Calculated properties

At the DD-PBE0 on HSE06 geometries level, In on Hf's site in HfO2 (space group Pca21) (charge -2, spin 1/2, about C1 symmetry) (remark: this charge is never the stable one; the electron may be partly the host's own) shows a summed spin population Σρ(Hf) of 0.13 electrons, a summed spin population Σρ(In) of 0.42 electrons and a summed spin population Σρ(O) of 0.44 electrons.